Li2Ag4In3(010) surface (C2/m, No. 12) by DFT-r2SCAN => γ_surf 0.66 J m⁻²
TiW3(114) surface (Immm, No. 71) by DFT-r2SCAN => γ_surf 3.40 J m⁻²
MgAg6Zn6(52-70) surface (R-3, No. 148) by DFT-r2SCAN => γ_surf 0.98 J m⁻²
PdIn31Te16Se32(100) surface (P1, No. 1) by r2SCAN+rVV10 => γ_surf 0.50 J m⁻²
ThMoSn2(210) surface (Pnma, No. 62) by r2SCAN+rVV10 => γ_surf 0.93 J m⁻²
Mg4Pt2GaSi(0001) surface (P-6m2, No. 187) by r2SCAN+rVV10 => γ_surf 1.05 J m⁻²
NiFe2O4 (P4122), (110) surface by r2SCAN+U+rVV10 => γ_surf 1.72 J m⁻²
Cu16Mg7PdGe8Te32 (I-42m), (101) surface by r2SCAN+rVV10 => γ_surf 0.58 J m⁻²